First-principles data

HSE06 gives the hydrogen interstitial (H_i) in the vicinity of the interface between HfO2/SiO2 and Si0.75Ge0.25(001) coherently strained to silicon (in amorphous SiO2, 1.3 Å from interface 1, where the upper (001) face of Si0.75Ge0.25 meets SiO2, in charge state +1 bonded to 1 Si, in charge state -1 to 1 Si) (remark: one site in one model; a metastable level; its rebonding leaves an atom further out short of a bond; not converged with the cell's size; this method missed its lab check) a Fermi level position above the Si0.75Ge0.25 VBM where the stable charge state changes between +1 and 0 of 0.14 eV, a conduction band minimum of Si0.75Ge0.25 minus the (+1/0) charge transition level of 0.77 eV, an ε(+1/0) − E_VBM, a-SiO2 of 4.27 eV, a (+1/0) charge transition level below the CBM of amorphous SiO2 of 3.21 eV, an ε(+1/0) − E_VBM, a-HfO2 of 3.60 eV and a (+1/0) charge transition level below the CBM of amorphous HfO2 of 1.96 eV.